First-principles data

La2Sc4P2S [Cm] was studied in DFT (r2SCAN), where its formation enthalpy equals -1.19 eV/atom.
TaW2S4Se2 [P3m1] was studied in r2SCAN-L, where its calculated bandgap equals 0.00 eV.
MgHfPd2 [Fm-3m] was studied in SevenNet-0 (machine-learned potential), where its cell volume per atom equals 17.4 Å³/atom.
tetragonal CsAuBr3 perovskite was studied in revTPSS, where its cell volume per atom equals 35.1 Å³/atom.
Within hybrid DFT (HSE06), MgAgInSe2S [P1] (P1 atomic arrangement with 56% mixed pairs) is found to have a formation enthalpy of -0.84 eV/atom.
Within hybrid DFT (HSE06), Y4CGa2 [I4/mmm] is found to have a formation enthalpy of -0.57 eV/atom.
TaNbSn4 [I422] was studied in DFT (r2SCAN), where its DOS near EF (about ±0.2 eV) equals 0.550 states/eV per atom.
BaSi7P10 [P1] was studied in DFT-PBEsol, where its calculated bandgap equals 0.56 eV.